Crystal & Symmetry & Case & Method & Calculated E_gap [eV] \\
\hline
SnGe3 & R3m & +1.5% biaxial strain in the (0001) plane, other dimensions held & HSE06 & 0.00 \\